Computed values

1. low-temperature monoclinic BiPO<sub>4</sub>, N<sub>O</sub> center, 4e position (0.35, 0.6, 0.04), grown under conditions most conducive to this defect: r²SCAN with HSE06 band edges defect formation energy of the +3 charge state for E<sub>F</sub> at the valence band edge -1.04 eV, defect formation energy of the +2 charge state for E<sub>F</sub> at the valence band edge -0.23 eV, defect formation energy of the +1 charge state for E<sub>F</sub> at the valence band edge 1.09 eV, defect formation energy of the 0 charge state for E<sub>F</sub> at the valence band edge 2.60 eV, defect formation energy of the -1 charge state for E<sub>F</sub> at the valence band edge 4.32 eV
2. Sr<sub>2</sub>ZnBiP (P2<sub>1</sub>/m), Sr<sub>Zn</sub> center, in the growth limit that most favours this defect: r²SCAN+rVV10 with HSE06 band edges defect formation energy of the 0 charge state for E<sub>F</sub> at the valence band edge 1.77 eV